First-principles data

At the r²SCAN-D4//ωB97X-D3(BJ) level, gaseous Fe(acac)⁻ (quintet, anion of: (acetylacetonato)iron) shows an electronic energy of the septet relative to the quintet of 0.24 eV. According to r2SCAN, ZrO2 in the tetragonal P42/nmc phase (εxx = εyy = 0% referred to the polar phase's (111) plane, this phase's own lowest-energy orientation) (remark: not checked against measurements) has a mean optical permittivity of 5.07. According to RPBE//rev-vdW-DF2, the transfer of one Cl atom from adsorbed Al(N(CH3)2)Cl2 to the Al-terminated γ-TiAl(110) surface to leave adsorbed Al(N(CH3)2)Cl (remark: this method puts whole depositions too far uphill) has a reaction energy (each species adsorbed separately) of 0.14 eV. According to r2SCAN, an O atom (bonded to 1 In and 3 Zn; 3.03 Å from the defect) at interstitial H (charge -1; as a hydroxyl; nearest metals Zn at 2.4 Å, Zn at 2.5 Å, Zn at 2.6 Å, Zn at 2.6 Å and Zn at 2.7 Å) in amorphous In-Zn-O with In:Zn = 1:3 (remark: not checked against measurements; a learned potential made the glass; it may ionize in a larger cell; metals trap two of the electrons, and in HSE06 such forms are almost never as stable as charge +1; without the cell's charged background, about 0.2 eV higher per unit of positive charge; with the core hole its sign may differ) has an initial-state O 1s binding-energy shift (relative to its element's mean in the defect-free film) of -0.21 eV and an initial-state O 1s binding-energy shift (relative to the same atom without the defect) of -0.07 eV. According to PBE0-D3(BJ)/SMD//B3LYP-D4 with no outer waters, the aqueous conversion of [TaF(OH)4(H2O)] (octahedral, singlet) to [TaOF(OH)2(H2O)2] (octahedral, singlet) (balanced with H2O(l)) (remark: not checked against measurements) has a standard Gibbs energy change at 25 °C of 5.8 kJ/mol. At the rev-vdW-DF2 level, Mo(PhEt)2 adsorbed on Mo(110) precovered with 1.1 PhEt per nm² (1.75 nm² cell, PhEt: ethylbenzene) (remark: this method missed its lab check on clean surfaces) shows an adsorption energy (negative if bound) of -1.79 eV and a change in adsorption energy from the clean surface (positive if weaker) of 0.41 eV. At the HSE06 on r²SCAN geometries level, a Ga atom (bonded to 4 O; 3.07 Å from the defect) at an O vacancy (charge +2; the missing O was bonded to 2 In and 1 Ga; nearest metals In at 2.2 Å, In at 2.4 Å, Ga at 2.8 Å, Ga at 3.1 Å and Ga at 3.4 Å) in amorphous In-Ga-O with In:Ga = 1:1 (remark: such values missed their lab check; a learned potential made the glass; includes a lasting rearrangement of the glass) shows a quadrupole coupling C_Q of ⁷¹Ga of 17.9 MHz. According to RPBE, the CsCl-type NiAl(110) / 6.9 F atoms per nm² / CsCl-type NiAl(110) junction (listed from the bottom up, close-packed rows parallel) (remark: the same calculation in r2SCAN missed its lab check; an idealized interface; a lower structure may exist) has a work of separation (at the weakest cut) of 1.35 J/m². At the r²SCAN-D4//ωB97X-D3(BJ) level, the gas-phase dissociation Mo(NtBu)(NH2) → Mo(NtBu) + NH2 (remark: not checked against measurements; a ground state's spin is unsure) shows a bond dissociation energy at 0 K of 4.29 eV. According to r²SCAN (VASP), substitutional In on the C site at the (111) intrinsic stacking fault in C (carbon) (space group Fd-3m, No. 227) (q = -1) has a Bader charge of In (on the site nearest the fault plane) of 1.3 e, a shortest In-C distance (on the site nearest the fault plane) of 1.899 Å, a displacement of In off its site (on the site nearest the fault plane) of 0.02 Å, a Bader charge of In (far from the fault) of 1.3 e, a shortest In-C distance (far from the fault) of 1.895 Å and a displacement of In off its site (far from the fault) of 0.01 Å. According to harmonic transition-state theory on optB88-vdW//rev-vdW-DF2, the reaction Ru(C6H6)(chd)* → Ru(chd)* + C6H6* on Ru(0001) precovered with 10.1 H per nm² (1.59 nm² cell, chd: 1,3-cyclohexadiene) (remark: the same calculation in rev-vdW-DF2 missed its lab check on clean surfaces' barriers; the search may have missed a lower arrangement of the layer; the path may rise further; any barrier to entering the layer is left out; only an estimate, as no saddle converged; may be too fast, as any rise to the separated fragments isn't counted) has a log10 of the reaction probability per collision from the gas (300 °C, if the layer doesn't block it) of -0.2. At the RPBE level, Pd_Pt in face-centered cubic platinum (remark: the same calculation in PBEsol missed its lab check) shows a relaxation volume of -0.4 Å³, a slope of the formation energy with tensile biaxial strain in the (111) plane of 4 meV/% and a slope of the formation energy with tensile strain under uniaxial stress along [100] of 1 meV/%. At the PW6B95-D3(BJ)//ωB97X-D3(BJ) level, the gas-phase adduct of Ni(CO)3 with H2O preceding oxidative addition to form NiH(OH)(CO)3 (spin multiplicity 1) (remark: not checked against measurements) shows an enthalpy at 298 K relative to the separated reactants of -12.9 kJ/mol. According to r2SCAN, F on O's site in amorphous InGaZnO4 (at an O site originally bonded to Ga at 1.86 Å, Zn at 1.97 Å, In at 2.21 Å, Fermi level at the conduction band minimum, against ½F2 and ½O2) (remark: a learned potential made the glass; not checked against measurements; one site in one model) has a formation energy (charge +1) of -0.83 eV. According to HSE06, the O_i-O_i complex in α-quartz silicon dioxide (space group P3_221, No. 154) (charge 0, spin 1, about C1 symmetry, nucleus: O with 2 Si at 1.61 to 1.62 Å, 3.2 Å from the atom with the most spin) has an isotropic ¹⁷O hyperfine coupling a of -1.22 MHz, an axial ¹⁷O hyperfine coupling b (A∥ = a + 2b) of -0.97 MHz, a quadrupole coupling eQVzz/h of ¹⁷O of -5.59 MHz, a field-gradient asymmetry η of 0.19, a net spin on the atom (in its Voronoi cell) of 0.007 electrons and a net p spin on the atom (in its PAW sphere) of 0.006 electrons. According to transition-state theory on r²SCAN+rVV10, the reaction N-H* + CoCp2 → N-Co(C5H5)* + CpH (CoCp2 = bis(cyclopentadienyl)cobalt) on amorphous Si3N4 film surface with NH2 and NH site densities of 4.3 and 4.3 nm⁻², respectively (10 Pa gas pressure, 1.16 nm² cell) (remark: not checked against measurements; its edge-sharing tetrahedra may be unusually reactive; its electronic state is in doubt; one patch of a glass that a learned potential made; the slab has a lower form) has a Arrhenius activation energy of desorption of the gaseous product (250 °C) of 1.34 eV, a log10 of the prefactor of desorption of the gaseous product in s⁻¹ (250 °C) of 19.3 and a log10 of the rate constant of desorption of the gaseous product in s⁻¹ (250 °C) of 6.4.